Simulation summary

Formula & Case & Theory & Remark & Result \\
\hline
Si(111)-2×2 with adatoms plus rest atoms, clean & C atom (in C5H7O2; bonded to 3 H and C; one of 2 alike) of reacted acetylacetone (enol) (split into C5H7O2 (on Si) and H (on Si)), coverage 0.65 per nm² & PBEsol ΔSCF on r²SCAN+rVV10 geometries & the real surface's full reconstruction is left out; other products may be lower; less sure, as electrons probably drifted into a level that the hole pulls down & C 1s BE (vs. E$_{vac}$ of the adsorbate-free surface, one-point calibration to experiment) 290.09 eV \\
hydroxylated (0001) surface of α-Al$_{2}$O$_{3}$ with a bridging OH density of 15.3 nm⁻² & C atom (in C4H10AlO4; bonded to 2 O and 2 C) of the adsorbed product of the step O-AlMe(OiPr)* + O3 → O-AlMe(OCMe2-OOOH)* (earlier: AlMe2(OiPr) monomer binds at O-H and loses Me as CH4), coverage 0.73 per nm² & HSE06 ΔSCF on r²SCAN+rVV10 geometries & its lab check passed, but had no case like this; the product may have lower forms & C 1s BE (vs. E$_{vac}$ of the adsorbate-free surface, one-point calibration to experiment) 292.03 eV \\
amorphous HfO2 with 6.7 OH per nm² & C atom (bonded to 3 H and C; one of 2 alike) of intact adsorbed SiH3(NEt2), coverage 0.84 per nm² & PBEsol ΔSCF on r²SCAN+rVV10 geometries & its lab check passed, but had no case like this; one small patch, and a learned potential made the glass & C 1s BE (vs. E$_{vac}$ of the adsorbate-free surface, one-point calibration to experiment) 289.37 eV \\
hydroxylated anatase TiO2(001), with 4.7 terminal OH per nm² & C atom (in C3H6O; bonded to 3 H and C; one of 2 alike) of reacted acetone (turned into C3H7O2 (with OH from the slab, on Ti)), coverage 0.78 per nm² & r²SCAN ΔSCF on r²SCAN+rVV10 geometries & the real surface's full reconstruction is left out; other products may be lower & C 1s BE (vs. E$_{vac}$ of the adsorbate-free surface, one-point calibration to experiment) 290.13 eV \\
β-Si$_{3}$N$_{4}$(0001) slab terminated by 6.0 NH$_{2}$ and 6.0 NH per square nanometer of surface & C atom (in a molecule with no bond to the surface; bonded to 3 H and C; one of 4 alike) of intact adsorbed Si(OEt)4, coverage 0.67 per nm² & PBEsol ΔSCF on r²SCAN+rVV10 geometries & its lab check passed, but had no case like this & C 1s BE (vs. E$_{vac}$ of the adsorbate-free surface, one-point calibration to experiment) 289.73 eV \\
hydroxylated w-ZnO(0001) with a bridging OH coverage of 5.6 nm⁻² & C atom (in C8H21N2Sn; bonded to 3 H and N; one of 4 alike) of the adsorbed product of the step O-H* + Sn(tBu)(NMe2)3 → O-Sn(tBu)(NMe2)2* + HNMe2, coverage 0.92 per nm² & PBEsol ΔSCF on r²SCAN+rVV10 geometries & its lab check passed, but had no case like this; the slab has an unscreened polarization field; the slab's own field lowers the top's lines by roughly 0.2 eV against the substrate's; the product may have lower forms & C 1s BE (vs. E$_{vac}$ of the adsorbate-free surface, one-point calibration to experiment) 288.52 eV \\
amorphous SiO$_{2}$ with 4.1 OH groups/nm² & C atom (in CH5OSi; bonded to 3 H and Si) of the adsorbed product of the step O-SiHMe(OEt)* + H2O → O-SiHMe(OH)* + EtOH (earlier: SiHMe(OEt)2 binds at O-H and loses OEt as EtOH), coverage 0.69 per nm² & r²SCAN ΔSCF on r²SCAN+rVV10 geometries & its lab check passed, but had no case like this; one small patch, and a learned potential made the glass; the surface is metastable, as it has a lower form; the product may have lower forms & C 1s BE (vs. E$_{vac}$ of the adsorbate-free surface, one-point calibration to experiment) 290.13 eV \\
p(2×2) asymmetric-dimer reconstruction of clean Ge(100) & C atom (in C4H10AlO; bonded to 3 H and Al) of the adsorbed product of the step AlMe2(OiPr) → AlMe(OiPr)* + Me*, coverage 0.78 per nm² & HSE06 ΔSCF on r²SCAN+rVV10 geometries & its lab check passed, but had no case like this; the product may have lower forms & C 1s BE (vs. E$_{vac}$ of the adsorbate-free surface, one-point calibration to experiment) 288.60 eV \\
clean Cu(111) & C atom (bonded to 3 H and O; one of 4 alike) of intact adsorbed Si(OMe)4, coverage 1.14 per nm² & r²SCAN ΔSCF on r²SCAN+rVV10 geometries & its lab check passed, but had no case like this; the hole is probably overscreened in this small cell & C 1s core-level binding energy relative to E$_{F}$ (calibrated against one experimental peak) 286.99 eV \\
Cl:Si$_{0.5}$Ge$_{0.5}$(100)-(2×1) with both atoms of every dimer singly Cl-terminated & C atom (in C5H5; bonded to 2 H and 2 C) of reacted MgCp2 (turned into C10H10ClMg (with Cl from the slab, on Cl and Si)), coverage 0.82 per nm² & r²SCAN ΔSCF on r²SCAN+rVV10 geometries & its lab check passed, but had no case like this; one random arrangement of the alloy; other products may be lower & C 1s BE (vs. E$_{vac}$ of the adsorbate-free surface, one-point calibration to experiment) 290.28 eV \\
hydroxyl-terminated bixbyite Y$_{2}$O$_{3}$(111) with 3.1 bridging OH groups per square nanometer & C atom (in C2H5O; bonded to 2 H, O and C) of reacted EtOH (split into C2H5O (on Y) and H (on O)), coverage 0.52 per nm² & r²SCAN ΔSCF on r²SCAN+rVV10 geometries & its lab check passed, but had no case like this; other products may be lower & C 1s BE (vs. E$_{vac}$ of the adsorbate-free surface, one-point calibration to experiment) 290.21 eV \\
clean (100) surface of MgO & C atom (in C4F5; bonded to 2 F and C) of reacted hexafluorobutadiene (split into C4F5 (on Mg and O) and F (on Mg)), coverage 0.71 per nm² & HSE06 ΔSCF on r²SCAN+rVV10 geometries & its lab check passed, but had no case like this; other products may be lower; less sure, as electrons probably drifted into a level that the hole pulls down & C 1s BE (vs. E$_{vac}$ of the adsorbate-free surface, one-point calibration to experiment) 294.60 eV \\
Ru(0001)-(2×2) with 0.25 ML of O in hcp sites & C atom (bonded to 3 H and N; C-N 1.46 Å) of intact adsorbed Hf(NEtMe)4, coverage 0.57 per nm² & PBEsol ΔSCF on r²SCAN+rVV10 geometries & its lab check passed, but had no case like this; the hole is probably overscreened in this small cell; a charge-transfer final state, so the main line may lie higher & C 1s core-level binding energy relative to E$_{F}$ (calibrated against one experimental peak) 286.25 eV \\
bare monoclinic ZrO2(-111) & C atom (bonded to 3 H and C; one of 3 alike) of intact adsorbed dicobalt hexacarbonyl tert-butylacetylene, coverage 0.75 per nm² & HSE06 ΔSCF on r²SCAN+rVV10 geometries & its lab check passed, but had no case like this; at best metastable, as a reacted form is lower & C 1s BE (vs. E$_{vac}$ of the adsorbate-free surface, one-point calibration to experiment) 289.33 eV \\
adsorbate-free hexagonal La$_{2}$O$_{3}$(0001) & C atom (bonded to O and 2 C) of intact adsorbed hexafluoroacetylacetone (enol), coverage 0.83 per nm² & HSE06 ΔSCF on r²SCAN+rVV10 geometries & its lab check passed, but had no case like this; a little less sure, as it converged slowly & C 1s BE (vs. E$_{vac}$ of the adsorbate-free surface, one-point calibration to experiment) 291.80 eV \\
bare TiN(100) & C atom (bonded to 2 H, and to N and Ti of the surface) of intact adsorbed CH2, coverage 0.86 per nm² & PBEsol ΔSCF on r²SCAN+rVV10 geometries & its lab check passed, but had no case like this & C 1s core-level binding energy relative to E$_{F}$ (calibrated against one experimental peak) 284.81 eV \\